First-principles data

splitting of SiH3CH3* into co-products CH3* and SiH3* on the (111) face of platinum
functional: harmonic transition-state theory on rev-vdW-DF2
remark: this method missed its lab check on barriers; it probably has a faster way to split; only an estimate, as no saddle converged; a reactant or product has no intact minimum
log10(k_rev/s⁻¹) at 300 °C, per site at unit coverages: 2.7

reaction Si(CH3)(CHCH2)* → SiCHCH2* + CH3* on Al/Cu-terminated θ-CuAl2(101)
functional: harmonic transition-state theory on r2SCAN+rVV10//rev-vdW-DF2
remark: the same calculation in rev-vdW-DF2 missed its lab check on barriers
log10(k_rev/s⁻¹) at 300 °C, per site at unit coverages: 1.1

the reaction Rh(hfac)* → Rh* + hfac* on Rh(100), hfac: hexafluoroacetylacetonate
functional: harmonic transition-state theory on r2SCAN+rVV10//rev-vdW-DF2
remark: the same calculation in rev-vdW-DF2 missed its lab check on barriers
log10(k_rev/s⁻¹) at 300 °C, per site at unit coverages: 9.4

reaction HCOOH* → HCO* + OH* on Ru(0001) precovered with 1.3 dmbd per nm², 1.59 nm² cell, dmbd: 2,3-dimethylbutadiene
functional: harmonic transition-state theory on rev-vdW-DF2
remark: this method missed its lab check on clean surfaces' barriers; an adsorbed state may be short-lived
log10(k_rev/s⁻¹) at 300 °C, per site at unit coverages: 6.8